DFT results

Calculations on the reaction Si* + F* + SiI4(g) → SiI* + SiFI3(g) at a top Si atom (originally bonded to 3 O and 1 F) on a-SiO2 surface, F surface density 4.1 nm⁻² (1.45 nm² surface cell) with r²SCAN+rVV10 (remark: not checked against measurements; one patch of a glass that a learned potential made) yield a ΔE_uptake of the ligand of 0.24 eV. With r²SCAN+rVV10, we obtain for the reaction Hf(PMe3)* + PMe3(g) → Hf(PMe3)2* at the added Hf atom (originally bonded to 6 F) on HfF4(100) carrying one additional HfF4 formula unit (1.52 nm² surface cell) (remark: not checked against measurements; a state may be metastable) a ΔE_uptake of the ligand of -1.21 eV. Calculations on the reaction Ti(hfac)2* + Hhfac(g) → Ti(hfac)3* + H* (on O) at a top Ti atom (originally bonded to 5 O) on clean rutile TiO2(110) surface (1.15 nm² surface cell) with r²SCAN+rVV10 (remark: not checked against measurements; a state may be metastable; crowded by its periodic images; sensitive to the slab's thickness) yield a ΔE_uptake of the ligand of -0.87 eV. Calculations on the reaction Al(hfac)* + F* + Hhfac(g) → Al(hfac)2* + HF(g) at a top Al atom (originally bonded to 5 F) on amorphous form of AlF3 (1.39 nm² surface cell) with HSE06-D3(BJ)//r²SCAN+rVV10 (remark: not checked against measurements; crowded by its periodic images; one site of one small amorphous model) yield a ΔE_uptake of the ligand of -0.19 eV. With r²SCAN+rVV10, we obtain for the reaction Cu* + N2H4(g) → Cu(N2H4)* at a top Cu atom (originally bonded to 4 Cl) on CuCl2 (001) (1.67 nm² surface cell) (remark: not checked against measurements; a lower magnetic state may exist; a state may be metastable) a ΔE_uptake of the ligand of -0.50 eV. With HSE06-D3(BJ)//r²SCAN+rVV10, we obtain for the reaction Al* + PMe3(g) → Al(PMe3)* at a top Al atom (originally bonded to 3 F and 3 O) on fluorinated α-Al2O3 (0001) surface with an F coverage of 10.2 nm⁻² (1.37 nm² supercell with the surface rebuilt) (remark: not checked against measurements; a state may be metastable; the starting site has a lower form; the surface has many rebuilt forms, and lower ones may exist) a ΔE_uptake of the ligand of -2.25 eV. Calculations on the reaction Co* + pyridine(g) → Co(py)* (py = pyridine) at the added Co atom (originally bonded to 4 Cl) on CoCl2(10-14) carrying one additional CoCl2 formula unit (1.49 nm² surface cell) with RPBE//r²SCAN+rVV10 (remark: not checked against measurements; its electronic state is in doubt) yield a ΔE_uptake of the ligand of -1.00 eV. Calculations on the reaction ZrCl* + F* + HCl(g) → ZrCl2* + HF(g) at a top Zr atom (originally bonded to 6 F) on (-111)-oriented β-ZrF4 surface (1.80 nm² surface cell) with RPBE//r²SCAN+rVV10 (remark: not checked against measurements) yield a ΔE_uptake of the ligand of 0.73 eV. Calculations on the reaction Hf(HCOO)* + HCOOH(g) → Hf(HCOO)2* + H* (on O) at a top Hf atom (originally bonded to 5 O) on bare amorphous HfO2 (1.19 nm² cell) with RPBE//r²SCAN+rVV10 (remark: not checked against measurements; a state may be metastable; one patch of a glass that a learned potential made) yield a ΔE_uptake of the ligand of -0.41 eV. Calculations on the reaction Y(CH3)* + F* + Al(CH3)3(g) → Y(CH3)2* + AlF(CH3)2(g) at a top Y atom (originally bonded to 3 O and 3 F) on fluorinated bixbyite Y2O3(111), with 3.1 F per nm² (1.94 nm² cell) with ωB97M-V//r²SCAN+rVV10 (remark: not checked against measurements; a state may be metastable) yield a ΔE_uptake of the ligand of 0.89 eV. Calculations on the reaction In(CF3COO)2* + CF3COOH(g) → In(CF3COO)3* + H* (on O) at a top In atom (originally bonded to 5 O) on bare bixbyite-type In2O3(111) (1.78 nm² surface cell) with RPBE//r²SCAN+rVV10 (remark: not checked against measurements; a state may be metastable) yield a ΔE_uptake of the ligand of -0.39 eV. With HSE06-D3(BJ)//r²SCAN+rVV10, we obtain for the reaction MgCl2* + PMe3(g) → MgCl2(PMe3)* at a top Mg atom (originally bonded to 5 O) on clean MgO(100) surface (1.41 nm² surface cell) (remark: not checked against measurements; a state may be metastable) a ΔE_uptake of the ligand of -1.10 eV.